Q: What does transition-state theory on r2SCAN+rVV10 (no better than guessing on published processes) give for the initial uptake of bis(ethylcyclopentadienyl)ruthenium after the inhibitor acetylacetone (enol) (100 Pa; a layer with a one-molecule gap in each cell wherever it stays) on bare (0001)-oriented Ru relative to (0001)-oriented β-Si$_{3}$N$_{4}$ with surface group densities of 6.0 nm⁻² for OH and 6.0 nm⁻² for NH (under 10 Pa of precursor) (remark: this method missed its lab check on sticking probabilities; first steps on ideal surfaces, not a film's selectivity; the slab has a lower form; this approach missed its lab check on selectivity; uptake on Ru(0001) may be too high)?
A: The log10(rate on Ru(0001) / rate on hydroxylated Si$_{3}$N$_{4}$) at 150 °C is 23.1, the log10(rate on Ru(0001) / rate on hydroxylated Si$_{3}$N$_{4}$) at 250 °C is 18.4 and the log10(rate on Ru(0001) / rate on hydroxylated Si$_{3}$N$_{4}$) at 350 °C is 14.9.